First-principles data

GGA-PBE run on WMoSi4 (space group P21/m), (010) surface, 4.6 Å film finished: average distance from each atom to its closest neighbor = 2.540 Å, separation of the film's two opposite outermost atomic planes = 2.681 Å, minimum interatomic distance = 2.509 Å
GGA-PBE run on monoclinic ZrO2 (space group P21/c), (001) surface, 5.3 Å film finished: average distance from each atom to its closest neighbor = 1.997 Å, separation of the film's two opposite outermost atomic planes = 4.515 Å, minimum interatomic distance = 1.983 Å
GGA-PBEsol run on FeB-type titanium monosilicide (space group Pnma), (001) surface, t_film = 7.4 Å finished: average distance from each atom to its closest neighbor = 2.445 Å, separation of the film's two opposite outermost atomic planes = 6.585 Å, minimum interatomic distance = 2.359 Å
r²SCAN+D3(BJ) run on NbS₆W₂ (space group Cm), free-standing 2D crystal, layer count 1 finished: average distance from each atom to its closest neighbor = 2.412 Å, geometric thickness (center to center of the outermost atoms) = 3.123 Å, cell parameter a = 3.238 Å, unit-cell parameter b = 16.85 Å
GGA-PBEsol run on β-gold monoselenide, (010) surface, t_film = 5.6 Å finished: average distance from each atom to its closest neighbor = 2.461 Å, separation of the film's two opposite outermost atomic planes = 4.193 Å, minimum interatomic distance = 2.404 Å
GGA-PBEsol run on NbScSi₄ (space group F222), (110) surface, t_film = 6.4 Å finished: average distance from each atom to its closest neighbor = 2.472 Å, separation of the film's two opposite outermost atomic planes = 5.575 Å, minimum interatomic distance = 2.350 Å
GGA-PBE run on NiRuSi₄ (space group P4/mmm), (101) surface, t_film = 6.4 Å finished: average distance from each atom to its closest neighbor = 2.331 Å, separation of the film's two opposite outermost atomic planes = 4.521 Å, minimum interatomic distance = 2.274 Å
PBE+D3(BJ) run on S₄SnTa (space group P2/m), free-standing 2D crystal, layer count 1 finished: average distance from each atom to its closest neighbor = 2.493 Å, geometric thickness (center to center of the outermost atoms) = 2.904 Å, cell parameter a = 3.508 Å, unit-cell parameter b = 6.464 Å
DFT-LDA run on NbO₄W (space group Cmmm), (100) surface, t_film = 6.9 Å finished: average distance from each atom to its closest neighbor = 1.932 Å, separation of the film's two opposite outermost atomic planes = 6.842 Å, minimum interatomic distance = 1.859 Å
rev-vdW-DF2 run on ScFeCl6 (space group R3), sheet, 1 layer finished: average distance from each atom to its closest neighbor = 2.408 Å, geometric thickness (center to center of the outermost atoms) = 2.797 Å, cell parameter a = 6.197 Å
PBE+D3(BJ) run on PtO2 (space group P63mc), sheet, 4 layers finished: average distance from each atom to its closest neighbor = 2.045 Å, geometric thickness (center to center of the outermost atoms) = 14.68 Å, average interlayer spacing = 4.262 Å
GGA-PBEsol run on NiAs₂ (nickel diarsenide), thin film exposing the (111) face, thickness ≈ 10 Å, P substituted for the outermost As finished: average distance from each atom to its closest neighbor = 2.455 Å, geometric thickness (center to center of the outermost atoms) = 7.699 Å, shortest interatomic distance between a substituted site and the remainder of the film = 2.432 Å
GGA-PBEsol run on Hg₂K, thin film exposing the (110) face, thickness ≈ 9 Å, Ag substituted for the outermost Hg finished: average distance from each atom to its closest neighbor = 3.004 Å, geometric thickness (center to center of the outermost atoms) = 7.048 Å, shortest interatomic distance between a substituted site and the remainder of the film = 2.760 Å
GGA-PBEsol run on CrMnTe₂ (space group P3̄m1), (101̄0) surface, t_film = 7.1 Å finished: average distance from each atom to its closest neighbor = 2.741 Å, separation of the film's two opposite outermost atomic planes = 5.917 Å, minimum interatomic distance = 2.718 Å
GGA-PBE run on GeSi₃TaTi (space group C2), (100) surface, t_film = 4.3 Å finished: average distance from each atom to its closest neighbor = 2.536 Å, separation of the film's two opposite outermost atomic planes = 2.646 Å, minimum interatomic distance = 2.479 Å
GGA-PBEsol run on BaSi₂ (barium disilicide) (space group P6/mmm), (112̄0) surface, t_film = 10.3 Å finished: average distance from each atom to its closest neighbor = 2.721 Å, separation of the film's two opposite outermost atomic planes = 8.728 Å, minimum interatomic distance = 2.359 Å
GGA-PBE run on SnF2 (space group P41212), (001) surface, 19.3 Å film finished: average distance from each atom to its closest neighbor = 2.106 Å, separation of the film's two opposite outermost atomic planes = 17.16 Å, minimum interatomic distance = 2.092 Å
GGA-PBE run on ZrTiSi4 (space group F222), (110) surface, 8.6 Å film finished: average distance from each atom to its closest neighbor = 2.545 Å, separation of the film's two opposite outermost atomic planes = 7.721 Å, minimum interatomic distance = 2.446 Å
GGA-PBE run on ordered RuGe₀.₅Si₀.₅ (space group P2₁), (001) surface, t_film = 9.7 Å finished: average distance from each atom to its closest neighbor = 2.412 Å, separation of the film's two opposite outermost atomic planes = 8.719 Å, minimum interatomic distance = 2.336 Å
GGA-PBEsol run on ordered Ga₀.₅Al₀.₅N (space group P4̄m2), (100) surface, t_film = 14.1 Å finished: average distance from each atom to its closest neighbor = 1.888 Å, separation of the film's two opposite outermost atomic planes = 12.64 Å, minimum interatomic distance = 1.793 Å
GGA-PBE run on cubic zinc sulphide, (110) surface, t_film = 3.9 Å finished: average distance from each atom to its closest neighbor = 2.266 Å, separation of the film's two opposite outermost atomic planes = 2.206 Å, minimum interatomic distance = 2.266 Å
GGA-PBEsol run on CrN₂Ti (space group P4/mmm), (110) surface, t_film = 6.2 Å finished: average distance from each atom to its closest neighbor = 2.041 Å, separation of the film's two opposite outermost atomic planes = 4.264 Å, minimum interatomic distance = 1.967 Å
DFT-LDA run on CoAuCuIn (space group F-43m), (110) surface, 6.4 Å film finished: average distance from each atom to its closest neighbor = 2.582 Å, separation of the film's two opposite outermost atomic planes = 4.722 Å, minimum interatomic distance = 2.527 Å
GGA-PBEsol run on CoNi (space group R-3m), (10-10) surface, 4.9 Å film finished: average distance from each atom to its closest neighbor = 2.373 Å, separation of the film's two opposite outermost atomic planes = 4.062 Å, minimum interatomic distance = 2.348 Å
GGA-PBEsol run on As₂BaGa₂ (space group P2₁/c), (010) surface, t_film = 19.7 Å finished: average distance from each atom to its closest neighbor = 2.615 Å, separation of the film's two opposite outermost atomic planes = 17.84 Å, minimum interatomic distance = 2.309 Å
r²SCAN run on orthorhombic AIS, (010) surface, t_film = 12.3 Å finished: average distance from each atom to its closest neighbor = 2.462 Å, separation of the film's two opposite outermost atomic planes = 11.23 Å, minimum interatomic distance = 2.349 Å
GGA-PBEsol run on Pt2Mo-type VNi2 (space group Immm), (010) surface, 8.8 Å film finished: average distance from each atom to its closest neighbor = 2.459 Å, separation of the film's two opposite outermost atomic planes = 7.033 Å, minimum interatomic distance = 2.428 Å
GGA-PBEsol run on CaHfIrZn (space group F4̄3m), (110) surface, t_film = 4.7 Å finished: average distance from each atom to its closest neighbor = 2.662 Å, separation of the film's two opposite outermost atomic planes = 3.566 Å, minimum interatomic distance = 2.566 Å
GGA-PBEsol run on VTaC2 (space group P4/mmm), (110) surface, 6.5 Å film finished: average distance from each atom to its closest neighbor = 2.082 Å, separation of the film's two opposite outermost atomic planes = 4.461 Å, minimum interatomic distance = 1.965 Å
GGA-PBEsol run on rock-salt TaC (space group Fm-3m), (110) surface, 6.3 Å film finished: average distance from each atom to its closest neighbor = 2.122 Å, separation of the film's two opposite outermost atomic planes = 4.713 Å, minimum interatomic distance = 2.078 Å
GGA-PBEsol run on InAlN2 (space group Pmn21), (100) surface, 4.9 Å film finished: average distance from each atom to its closest neighbor = 1.901 Å, separation of the film's two opposite outermost atomic planes = 3.559 Å, minimum interatomic distance = 1.799 Å
GGA-PBE run on θ-aluminum oxide (space group C2/m), (001) surface, t_film = 22.0 Å finished: average distance from each atom to its closest neighbor = 1.789 Å, separation of the film's two opposite outermost atomic planes = 20.91 Å, minimum interatomic distance = 1.715 Å